Simulation summary

Within LAK on r2SCAN geometries, an In atom (bonded to 6 O; 3.88 Å from the defect) at interstitial H (charge +1; as a hydroxyl; nearest metals In at 2.6 Å, In at 2.8 Å, In at 2.9 Å, In at 2.9 Å and In at 3.1 Å) in a-InZnO (In:Zn = 5:1) (remark: such values missed their lab check, which had only other elements; a learned potential made the glass) is found to have a ¹¹⁵In nuclear quadrupole coupling constant (C_Q) of 110 MHz.